| Crystal | Space group | System | Functional | Result |
|---|---|---|---|---|
| LiNaTa2O6 | R3, No. 146 | - | GGA-PBEsol | volume per atom 11 Å3/atom |
| Cu3In2AlO6 | C2/m | +1.5% biaxial strain in the (010) plane | GGA-PBEsol | lattice parameter a 15.11 Å; cell parameter along the b axis 3.085 Å; unit-cell edge length c 6.852 Å; density 5.974 g/cm³; average nearest-neighbour interatomic distance 1.925 Å; smallest first-neighbour distance of indium 2.164 Å |